Computed values

1. RbCe(CO3)2 (space group C2/c): r2SCAN+U shifted to the HSE06 gap long-wavelength refractive index 1.61, clamped-ion dielectric permittivity ε(∞) 2.59, real refractive index (589 nm) 1.62, long-wavelength Δn 0.104, Δn(589 nm) 0.108, Abbe number 67